Calculated properties

rev-vdW-DF2 run on atomic N on the stepped Ir(211) surface, 1.4 N atoms/nm², most stable site finished: height of N above the clean surface's top atoms = 1.23 Å, distance from N to the nearest Ir = 1.85 Å, Bader charge of N = -0.63 e